aqueous-phase association [B(OH)3] + H3PO4 ⇌ [B(H2PO4)(OH)2(H2O)], ligand, in any protonation state: phosphate by ωB97M-V/SMD//B3LYP-D4 with 12 explicit outer waters (remark: not checked against measurements, and ωB97M-V/SMD's mean absolute error on binding constants is 1.8 log units) → log K value for the reaction at 25 °C -1.2, ΔG° of reaction at 25 °C 6.6 kJ mol⁻¹